Simulation summary

crystal  space group  system  functional  remark  result
Al$_{2}$Cu$_{4}$AgNi  R3m  (11$\bar{2}$0) face, film thickness 10.3 Å  HSE06 hybrid DFT  doubtful: it includes the strain energy of another functional's geometry  surface energy γ 1.34 J m-2
Hf3Ti2TaN6  C2/m  -  r2SCAN meta-GGA  -  lattice parameter along the a axis 5.424 Å; b-axis length 9.400 Å; c 5.379 Å; ρ 11.52 g/cm³; mean nearest-neighbor separation 2.187 Å; lattice angle β of the conventional cell 109.6 degrees
Hf3Zr3S2Se10  Cm  -  rev-vdW-DF2  -  enthalpy of formation -1.42 eV atom⁻¹
AgSnSiAs3  P1  -  r2SCAN meta-GGA  -  atomic volume 24.9 Å³ per atom